First-principles data

Cr3RhN (space group Pm-3m) | r2SCAN meta-GGA | magnetic moment: 0.0 μB per atom
MnNiCu2 (space group P4/mmm) | r2SCAN meta-GGA | magnetic moment: 1.2 μB per atom
Cu2SnF8 (space group C2/m) | r2SCAN meta-GGA | magnetic moment: 0.0 μB per atom
BaMnPuSe4 (space group P21/m) | r2SCAN+rVV10 | magnetic moment: 0.0 μB per atom
KGaUCl6 (space group P-31c) | r2SCAN+U | magnetic moment: 0.2 μB per atom
EuPdGe3 (space group I4mm) | r2SCAN meta-GGA | magnetic moment: 0.0 μB per atom
CaMnP2O7 (space group P21/c) | r2SCAN+U | magnetic moment: 0.0 μB per atom
CsIrTaO6 (space group Imma) | r2SCAN meta-GGA | magnetic moment: 0.0 μB per atom
AgMnPaS4 (space group Imma) | r2SCAN meta-GGA | magnetic moment: 0.0 μB per atom
IrWSe4 (space group Cm) | r2SCAN+rVV10 | magnetic moment: 0.0 μB per atom
Ti4Fe5Zn (space group P4/mmm) | r2SCAN meta-GGA | magnetic moment: 0.5 μB per atom
CaFe4Al8 (space group I4/mmm) | r2SCAN meta-GGA | magnetic moment: 0.6 μB per atom
InCr5Se8 (space group Cm) | r2SCAN meta-GGA | magnetic moment: 1.1 μB per atom
V6CrMn2 (space group C2/m) | r2SCAN meta-GGA | magnetic moment: 0.0 μB per atom
V2Ni9Rh (space group P4/mmm) | r2SCAN meta-GGA | magnetic moment: 0.0 μB per atom
Ba7Pt3 (space group P63mc) | r2SCAN meta-GGA | magnetic moment: 0.0 μB per atom
Fe7Co (space group Im-3m) | r2SCAN meta-GGA | magnetic moment: 2.5 μB per atom
Li4CrNbW2O12 (space group P1) | r2SCAN+U | magnetic moment: 0.0 μB per atom
KCdPu2Br8 (space group P2/m) | r2SCAN+rVV10 | magnetic moment: 0.9 μB per atom
CaAg3Ni4O12 (space group Im-3) | r2SCAN+U | magnetic moment: 0.1 μB per atom
PuAm2O6 (space group P-3m1) | r2SCAN meta-GGA | magnetic moment: 1.6 μB per atom
PbCo2(HPO3)3 (space group Cm) | r2SCAN+U | magnetic moment: 0.0 μB per atom
MgInVCl6 (space group C2) | r2SCAN+U+rVV10 | magnetic moment: 0.2 μB per atom
Fe3Pd4Cu2 (space group C2/m) | r2SCAN meta-GGA | magnetic moment: 1.2 μB per atom
Ti3Cu4Ga2 (space group C2/m) | r2SCAN meta-GGA | magnetic moment: 0.0 μB per atom
Ca2MnRhO6 (space group C2/m) | r2SCAN+U | magnetic moment: 0.4 μB per atom
Fr2VCl5 (space group P4/mmm) | r2SCAN+U+rVV10 | magnetic moment: 0.0 μB per atom
Ca2RhIrSb2 (space group Ibam) | r2SCAN meta-GGA | magnetic moment: 0.0 μB per atom
Pb3Cu3(PO4)4 (space group C2/c) | r2SCAN meta-GGA | magnetic moment: 0.0 μB per atom
V4CrFe (space group C2/m) | r2SCAN meta-GGA | magnetic moment: 0.0 μB per atom
K2MnP2S7 (space group P-1) | r2SCAN+rVV10 | magnetic moment: 0.0 μB per atom
MgMn2(PO4)2F2 (space group P-1) | r2SCAN+U | magnetic moment: 0.0 μB per atom